DFT results

Compound; Symmetry; Case; Method; Remark; Result
C-type yttrium sesquioxide; -; V_Y–Si_Y, -2 charge state, on the yttrium site with 6 oxygen neighbors between 2.25 and 2.33 Å; r2SCAN; -; "net Bader charge of one yttrium atom located 4.8 Å from the centre of the defect 2.20 e; net Bader charge of one yttrium atom located 4.9 Å from the centre of the defect 2.20 e"
Mo3Si; Pm-3n; Y migration by the vacancy mechanism, on Mo's site, paired with a vacancy of Mo; r2SCAN; -; "yttrium Bader net charge in the minimum-energy state 1.48 e; magnetic moment of the yttrium atom in the minimum-energy configuration 0 Bohr magnetons; relaxation volume in the lowest-energy state 2.0 Å^3; shortest Y–Si interatomic distance in the most stable configuration 2.69 Å; shortest Y–Mo interatomic distance in the most stable configuration 2.91 Å"
interstitial Y in OSG (SiCOH) (a quarter of bridging linkages CH₂); -; charge state +1, averaged over the lowest-energy site in each cell; r2SCAN; the glass is a bond-switching model; "Bader charge of Y 2.16 e; total spin magnetic moment 0.0 Bohr magnetons"
hexagonal lanthanum sesquioxide; -; Oᵢ–Y_La, charge +2, on the O site with 4 La at 2.37 to 2.45 Å, atom: Y with 6 O at 2.20 to 2.33 Å, part of the defect; r2SCAN; -; net Bader charge on Y in the ground state 2.18 e
amorphous Ni₅₅W₄₅ with one W atom replaced by Y; -; sample mean, one value per site; r2SCAN; a learned potential made the glass; "Bader charge of Y 1.50 e; Bader volume of Y 13.1 Å^3; magnetic moment per Y atom 0 Bohr magnetons; dNN of Y 2.59 Å"